DFT results

| Crystal | Space group | Functional | Remark | Mixing energy relative to MnFeP and MnFeSb in the P-62m structure [meV per atom] |
|---|---|---|---|---|
| Fe3Mn3SbP2 | P-6, no. 174 | LDA | doubtful: it includes the strain energy of another functional's geometry | -46.13 |